Within a collision-limit estimate on r2SCAN-D4//PBE0-D3(BJ) with Lindemann falloff, the gas-phase reaction Mo(CH2CHCH2)Cp(CO)2 → MoCp(CO)2 + CH2CHCH2 (remark: not checked against measurements; a ground state's spin is unsure) is found to have a log₁₀ kub (s⁻¹), upper bound at T = 300 °C and p(N2) = 100 Pa of -8.1.

Within B2GP-PLYP-D3(BJ)//ωB97X-D3(BJ), the electron-induced heterolytic cleavage HfCl(NH2) → Hf(NH2)⁺ + Cl⁻ in the gas phase (remark: not checked against measurements; the spin-orbit correction may lower a closed shell slightly too much) is found to have a thermochemical threshold at 0 K of 8.02 eV.

Within scalar-relativistic r2SCAN, a single gas-phase pair of neutral N and Tl atoms (lowest electronic state found) is found to have a highest occupied one-electron energy level at an internuclear separation of 0.5 Å of -6.83 eV, a highest occupied one-electron energy level at an internuclear separation of 0.6 Å of -6.36 eV, a highest occupied one-electron energy level at an internuclear separation of 0.7 Å of -6.21 eV, a highest occupied one-electron energy level at an internuclear separation of 0.8 Å of -6.12 eV, a highest occupied one-electron energy level at an internuclear separation of 0.9 Å of -6.11 eV and a highest occupied one-electron energy level at an internuclear separation of 1 Å of -6.18 eV.

Within r2SCAN+rVV10//rev-vdW-DF2, AlH on the Al/Co-terminated (110) surface of CoAl (remark: the same calculation in rev-vdW-DF2 missed its lab check; the slab's lower magnetic state isn't used) is found to have a ΔE_form with Al(s) and H2(g) as reference states of -1.13 eV.

Within r²SCAN, 6R-calcium disilicide (R-3m) is found to have an a_hex of 3.869 Å and a lattice parameter c (hexagonal setting) of 30.322 Å.

H2 adsorbed on Ru(0001) precovered with 2.0 tmm per nm² (1.02 nm² cell, tmm: trimethylenemethane) was studied in r2SCAN+rVV10//rev-vdW-DF2 (remark: the same calculation in rev-vdW-DF2 missed its lab check on clean surfaces; it may split as it lands), where its E_ads − E_ads(clean surface), positive if weaker equals 0.12 eV.

Bis(acetylacetonato)dicarbonylruthenium adsorbed on amorphous MoO3 with 4.1 OH per nm² (a model of molybdenum's native oxide) (1.46 nm² cell, gas at 10 Pa) was studied in transition-state theory on rev-vdW-DF2//r2SCAN+rVV10 (remark: not checked against measurements; one patch of a glass that a learned potential made), where its log10(equilibrium coverage) of the molecularly adsorbed species at 250 °C, as a fraction of sites and with reactions neglected equals -6.4.

Within HSE06 (relaxed in HSE06), self-trapped holes (a peroxide at charge +2) in amorphous Ga-Zn oxide (Ga:Zn = 1:5) (on atoms within a few Å of an O site at the top of the valence band, originally bonded to Zn at 1.93 Å, Zn at 2.01 Å, Zn at 2.04 Å, Zn at 2.08 Å, Fermi level at the conduction band minimum, against the perfect film) (remark: a learned potential made the glass; not checked against measurements, and a related check on crystals missed; one site in one model) is found to have a defect formation energy E^f[X^q] for q = +2 of 3.96 eV.

Within harmonic transition-state theory on RPBE//rev-vdW-DF2, Mo(CH2CHCHCH2)* + O* -> Mo(CH2CHCCH2)* + OH* on Mo (110) is found to have a log10 of the forward reaction rate per site in s⁻¹ at unit coverages and 200 °C of -4.3, a log10 of the forward reaction rate per site in s⁻¹ at unit coverages and 300 °C of -1.2 and a log10 of the forward reaction rate per site in s⁻¹ at unit coverages and 400 °C of 1.1.

The V_O-Ti_Hf complex in baddeleyite-type hafnia (charge 0, spin 1, on the O site with 3 Hf at a mean 2.08 Å, about C1 symmetry, nucleus: O with 4 Hf at 2.12 to 2.32 Å, 4.33 Å from the atom with the most spin) was studied in HSE06, where its ¹⁷O A-tensor eigenvalue of smallest magnitude equals -3.55 MHz, its intermediate-magnitude principal value of the ¹⁷O hyperfine tensor equals -3.66 MHz, its ¹⁷O principal hyperfine coupling constant (largest in magnitude) equals -9.28 MHz and its core-polarisation term of the isotropic ¹⁷O HFCC equals 1.11 MHz.

Within PBEsol, polar o-Hf0.5Zr0.5O2 with 6.25% of the cations replaced by Ge ((001) film at -2% biaxial strain, one quasi-random Hf15Zr15Ge2O64 cell, single domain, axis 1 the long one and 3 along the polarization as counted from fluorite) (remark: not checked against measurements) is found to have an elastic stiffness C44 of 85 GPa, an elastic stiffness C55 of 86 GPa and an elastic stiffness C66 of 132 GPa.

Within HSE06, Se_W in free-standing monolayer Janus 2H-WSSe is found to have a favored charge state with the Fermi energy at the gap centre of 0.00 e, a maximum stable charge state of 1 e and a minimum stable defect charge q_min of -1 e.

Within r²SCAN, bare, step-free MnP-type PtSi(100) surface with Si as the terminating layer (cut with its top layer 0.81 Å above the next (Si) layer, primitive surface cell) is found to have a top interlayer relaxation Δd12 (negative = contraction) of -0.6 %.

the gas-phase dissociative ionization e⁻ + InH2(OiPr) → InH2 + OiPr⁺ (rearranged) + 2 e⁻ was studied in ωB97M-V//ωB97X-D3(BJ) (remark: not checked against measurements), where its thermochemical threshold at 0 K equals 8.94 eV.

A Mo_In center in ZB indium phosphide (charge +1, 2 unpaired electrons, no free-carrier scattering, 1e20 defects/cm³) was studied in r2SCAN + T-matrix and Boltzmann transport (remark: this method missed its lab check on dopants that give free carriers; the defect's scattering is probably a little low; leaves out scattering by the defect's spin or reorientation), where its lattice thermal conductivity κL at 200 K equals 52.3 W/m·K, its lattice thermal conductivity κL at 400 K equals 27.7 W/m·K and its lattice thermal conductivity κL at 600 K equals 18.0 W/m·K.

Within PBEsol ΔSCF on HSE06 geometries, an N atom (bonded to 2 Al at 1.90 to 1.91 Å and 2 Ga at 1.95 to 1.97 Å; 6.0 Å into the Al0.25Ga0.75N from the interface at the N face (000-1) of Al0.25Ga0.75N) in a stack of Si3N4 on the polar faces of Al0.25Ga0.75N (remark: atoms' shifts narrowly missed their lab check; one small model of the interface) is found to have a nitrogen 1s binding energy minus its average over the interior of the Al0.25Ga0.75N of -0.09 eV, an initial-state contribution to the N 1s core-level shift relative to the mean line inside the Al0.25Ga0.75N of -0.20 eV and an electronic relaxation contribution to the N 1s BE shift from the average over interior nitrogen atoms of the Al0.25Ga0.75N of 0.11 eV.

[Fe(C3H5NO2S)(H2O)3]+ in aqueous media (octahedral, sextet, ligand bound by 1 amine N, 1 carboxyl O and 1 thiol S; ligand, in any protonation state: L-cysteinate) was studied in ωB97M-V/SMD//B3LYP-D4 with 12 explicit outer waters (remark: a ligand is largely a radical, so the oxidation state is only formal), where its net IAO charge on the outer-sphere waters equals 0.28 e.

The removal of one surface atom as SiF4(g) on initially bare β-Si3N4(10-10), after replacing 6.0 N per nm² by 3 F each (1.32 nm² cell) was studied in HSE06//r2SCAN+rVV10 (remark: not checked against measurements; a rebuilt layer, which a real surface needn't reach; an upper bound), where its removal energy of the most easily removed site found, with surface species providing any ligands equals 2.75 eV.

Within PBEsol on r2SCAN+rVV10 geometries, rock-salt MgO with 2 Be for Mg in 16 formula units (one quasi-random cell, (111) film at -1% biaxial strain, space group P1, pseudocubic axes a ≤ b ≤ c) (remark: this method missed its lab check) is found to have a high-frequency dielectric constant along a of 3.17, a high-frequency dielectric constant along b of 3.17 and an optical dielectric constant along the c axis of 3.19.

Within LC-ωPBE-D3(BJ)/SMD//B3LYP-D4, Si–N bond cleavage in Si(CH3)2(NH2)-NHSiH3 (a cluster model of SiCN) by HF in aqueous solution (3 further explicit waters, etchant at 1 mol/L, an alternative to the lowest path found, associative path) (remark: this method missed its lab check; ωB97M-V's Si-N barriers are far below those from measured etch rates) is found to have a largest free energy barrier at 25 °C measured from the reactants or any preceding minimum of 65.6 kJ/mol.

Within r2SCAN + a Boltzmann size-effect model, Ni5Ga3 (Cmmm) ((111) top surface, current in that plane and perpendicular to [1-10], single crystal with fully diffuse surfaces, with the a axis shorter than b) (remark: not checked against measurements; its bulk resistivity comes from a calculation that missed its lab check) is found to have a line resistivity at 295 K (5 nm CD, aspect ratio 1) of 39.7 uOhm cm, a line resistivity at 295 K (10 nm CD, aspect ratio 1) of 26.3 uOhm cm and a line resistivity at 295 K (20 nm CD, aspect ratio 1) of 19.5 uOhm cm.

Si–Si scission by F⁻(aq) at SiH(OH)-Si in a Si(100) cluster model (edge site, H-terminated Si10 cage) (3 further explicit waters, etchant at 1 mol/L, associative path) was studied in r2SCAN-D4/SMD//B3LYP-D4 (remark: this method missed its lab check; the change with temperature is unreliable), where its log₁₀(k_TST/s⁻¹) per bond (80 °C, [etchant] = 1 M) equals 4.4.

Within HSE06, a Zn_Cu center in cuprite copper(I) oxide (in its lowest form at each charge) (remark: not checked against measurements) is found to have a ΔV_rel (q = +1, EF = EV) of 3.0 Å^3, an Ω_rel for q = +1 with EF at the conduction-band minimum of 6.8 Å^3, a sensitivity of the defect formation energy to biaxial tensile strain in the (001) plane, charge state +1, electron chemical potential at the VBM of -6 meV/%, a minimum ∂E_form/∂ε over orientations, uniaxial tension along [110] with lateral relaxation, charge state +1, Fermi level at Ev of -8 meV/% and an upper limit over orientations of the formation energy vs. tensile strain slope, uniaxial stress along [110], charge +1, Fermi energy at the valence band edge of 4 meV/%.

La5Ni2Al3 (Cmcm) (axes b < c < a) was studied in r²SCAN, where its lattice constant a equals 14.284 Å, its lattice constant b equals 6.890 Å and its c-axis lattice parameter equals 10.440 Å.